Simulation summary

Task: estimate the DFT (PBEsol) result for ordered Mg<sub>0.4</sub>Zn<sub>0.6</sub>O (Imm2) (+0.5% biaxial strain in the (010) plane).
Answer: V/N 11.9 A^3/atom

Task: estimate the r2SCAN+D4 result for Ga2BP3 (Imm2) (+3% biaxial strain in the (001) plane).
Answer: calculated band gap E<sub>g</sub> 0.90 eV

Task: estimate the AM05 result for CoNi<sub>3</sub>Ge<sub>2</sub>Si<sub>2</sub> (Pm) (+1% biaxial strain in the (001) plane).
Answer: V/N 12.5 A^3/atom

Task: estimate the B3LYP result for Sr<sub>2</sub>SnTiO<sub>6</sub> (Fm-3m).
Answer: calculated band gap E<sub>g</sub> 5.01 eV

Task: estimate the LDA (VWN) result for KCu<sub>3</sub>O<sub>2</sub> (R-3m) (on the lattice of AgCu3O2).
Answer: calculated direct gap E<sub>g</sub>,dir 2.130 eV

Task: estimate the DFT (PBEsol) result for a 2D sheet of ordered Sn<sub>3</sub>Mg<sub>0.5</sub>Zn<sub>0.5</sub>O<sub>4</sub> (+1% biaxial strain in its plane).
Answer: ΔE vs. the undeformed cell 1.501 meV per atom and average in-plane stress σ<sub>2D</sub> (+ tensile, − compressive) 0.831 N/m

Q: What does DFT (PBEsol) give for a 2D sheet of HgGeS<sub>2</sub> (remark: doubtful)?
A: The CBM depth below vacuum is 5.65 eV.

Q: What does HSEsol give for MoReTe<sub>4</sub> (P-6m2) (at 3 GPa)?
A: The largest atomic spin magnetic moment is 0.914 μB.

Q: What does MACE-MPA-0 (machine-learned potential) give for FeCoNi (P3m1) (-2% uniaxial strain along [0001])?
A: The ΔE vs. the undeformed cell is 3.848 meV per atom and the uniaxial stress σ (positive in tension) is -5.476 GPa.

Task: estimate the DFT (PBEsol) result for LaY<sub>5</sub>Al<sub>2</sub>O<sub>12</sub> (Cm) (+2.25% shear strain between [001] and [010]).
Answer: calculated direct gap E<sub>g</sub>,dir 4.494 eV

Task: estimate the DFT (PBE) result for MnAl<sub>2</sub>Pb<sub>3</sub> (R-3c).
Answer: ΔE<sub>f</sub> 0.39 eV per atom

Q: What does optB88-vdW give for WReS<sub>2</sub>Se<sub>2</sub> (P-6m2) (+0.75% biaxial strain in the (0001) plane)?
A: The DOS near E<sub>F</sub> (about ±0.2 eV) is 0.509 states/eV per atom and the average in-plane stress (σ<sub>xx</sub> + σ<sub>yy</sub>)/2 (tensile > 0) is 1.176 GPa.

Task: estimate the MACE-MPA-0+D3(BJ) (machine-learned potential) result for GaSbCl<sub>3</sub>I<sub>3</sub> (P3).
Answer: lowest optical phonon frequency at Γ (imaginary shown as negative) 40.36 1/cm

Experimentally, MnCo2Ga (Fm-3m) has an ordered moment of 3 μB (L21, for Mn).
Task: estimate the WC result for L21 MnCo<sub>2</sub>Ga.
Answer: DOS near E<sub>F</sub> (about ±0.2 eV) 0.547 states/eV per atom, avg. Fermi velocity v<sub>F</sub> 1.944 10⁵ m/s, spin polarization near E<sub>F</sub> 76.41 % and largest atomic spin magnetic moment 2.604 μB

Q: What does DFT (PBEsol) give for SrCoOSe (Cmcm)?
A: The ΔE<sub>f</sub> is -1.40 eV per atom.

Q: What does GFN1-xTB (tight binding) give for ordered MoS<sub>0.25</sub>Se<sub>1.75</sub> (Pm) (remark: doubtful: it relaxed to a cell whose proportions differ from the given one's by over 8%)?
A: The V/N is 20.0 A^3/atom.